Within PBE0-D3(BJ)//ωB97X-D3(BJ), an intermediate of the gas-phase ligand exchange Cu(dmap)2 + BH3 → CuH(dmap) + BH2OCH(CH2N(CH3)2)(CH3) (doublet, with both the old and the new bonds; dmap: 1-dimethylamino-2-propoxide) (remark: not checked against measurements) is found to have an enthalpy relative to the separated reactants at 298 K of -152.6 kJ mol⁻¹.
Within TASK on r2SCAN geometries, 4H-SiC (space group P6₃mc) with 0.781% of the C atoms replaced by N (3.8×10²⁰ cm⁻³) (neutral dopant in a periodic supercell, hexagonal site with 4 Si neighbors, undoped r2SCAN lattice parameters, 3m site symmetry, without SOC) (remark: not checked against measurements; another form is close in energy, and other methods may prefer it) is found to have a Fermi energy measured from the bottom of the conduction band in the dopant-free host with as many added electrons and a uniform neutralizing background of 0.246 eV.